First-principles data

CdSc2O4 in Fd-3m
functional: r2SCAN
electronic permittivity: 4.20
lowest optical vibration at Γ: 127 cm⁻¹
highest vibration at Γ, with the longitudinal shift: 656 cm⁻¹

NaLiSc2O4 in R-3m
functional: r2SCAN
electronic permittivity: 3.69
lowest optical vibration at Γ: 85 cm⁻¹
highest vibration at Γ, with the longitudinal shift: 682 cm⁻¹